Computed values

Q: What does rev-vdW-DF2 give for Ta((CH3)3CN)(HN(CH3)2)(N(CH3)2)2N adsorbed on N-terminated ε-TaN(10-11)?
A: The nearest surface N distance from adsorbate Ta is 2.36 Å, the shortest Ta-Ta bond length at the adsorbate/surface interface is 3.31 Å, the nearest surface Ta distance from adsorbate N is 1.99 Å, the C–C bond length in the adsorbate is 1.54 Å, the longest Ta-N bond length in the adsorbate is 2.37 Å and the longest C-N bond length in the adsorbate is 1.49 Å.